Simulation summary

With HSE06, we obtain for Heusler AuAgZn$_2$ a bulk elastic modulus of 112 GPa.

Calculations on Co$_3$N (space group P6$_3$22) ((0001)-layered antiferromagnetic order) with WC yield an average DOS within approximately ±0.2 eV of the Fermi level of 1.453 states/eV per atom and a maximum atom-resolved spin moment of 0.796 μB.

Calculations on V$_2$Au$_3$Zn (space group P4/mmm) with WC (remark: not the ground state; doubtful: it includes the strain energy of another functional's geometry) yield an E$_{form}$ of -0.03 eV atom⁻¹.

Calculations on CdHg$_2$ZnS$_4$ (space group P3m1) with AM05 yield a calculated electronic band gap of 0.36 eV.

Calculations on CrGeO3 (space group Pmma) (spins ferromagnetic) with rVV10 (remark: doubtful) yield a lattice constant a of 8.295 Å, a b-axis length of 3.101 Å and a lattice constant c of 4.837 Å.

Calculations on Mo$_3$WS$_8$ (space group Imm2) with r2SCAN+D3(BJ)-ATM yield a calculated electronic band gap of 1.01 eV.

With HSE06, we obtain for AlSbSSe$_3$ (space group P1) a calculated electronic band gap of 2.29 eV.

Calculations on Zr$_2$TiCu$_3$ (space group P4/mmm) with r2SCAN+rVV10 yield a V/N of 16.2 Å³ per atom.

Calculations on RbRuF$_6$ (space group R-3m) with r2SCAN yield a V/N of 16.0 Å³ per atom.

Calculations on Zr$_4$AlSiC$_2$ (space group P-6m2) with SevenNet-l3i5 (machine-learned potential) (remark: without LO-TO splitting) yield a highest phonon wavenumber at q = 0 (without LO–TO splitting) of 507 1/cm.

With HISS, we obtain for CrTa4NbSi6 (space group P2/m) a V/N of 16.6 Å³ per atom.

Calculations on S (space group C2/m) (at 4 GPa) with HSE06+D3(BJ) yield a calculated smallest direct gap of 1.456 eV.

Calculations on Rb$_2$CaSe$_2$O$_8$ (space group R-3m) (keeping the Rb$_2$PbSe$_2$O$_8$ lattice) with PBEsol yield a VRH shear modulus G of 14.73 GPa, an E$_{VRH}$ of 38.09 GPa, an elastic tensor component C$_{11}$ of 53.84 GPa, an elastic tensor component C$_{12}$ of 28.52 GPa and an elastic tensor component C$_{13}$ of 14.63 GPa.

Calculations on Pd2Ni (space group Pnma) (spins ferromagnetic) with PBEsol yield an average DOS within approximately ±0.4 eV of the Fermi level of 1.519 states/eV per atom, a spin polarisation in the vicinity of the Fermi level of -45.89 % and a maximum atom-resolved spin moment of 0.805 μB.

With r2SCAN, we obtain for MnPt$_2$Co$_3$ (space group C2/m) (+0.75% axial strain in the [010] direction) (remark: doubtful) an energy relative to the unstrained structure of 0.246 meV atom⁻¹ and a uniaxial stress σ (positive in tension) of 0.886 GPa.

Calculations on trigonal BaSi2 (space group P-3m1) with WC yield an average DOS within approximately ±0.2 eV of the Fermi level of 0.330 states/eV per atom and an average Fermi velocity of 5.675 10⁵ m/s.